According to r²SCAN, the perfect screw dislocation in AlP in F-43m (Burgers vector 1/2⟨110⟩, line along ⟨110⟩, core structure: shuffle set, in the middle of a six-membered ring, dipole array with cores 19 Å apart) (remark: not checked against measurements) has a shortest Al–P bond in the dislocation core of 2.30 Å and an upper limit of the aluminum–phosphorus bond lengths at the core of 2.57 Å.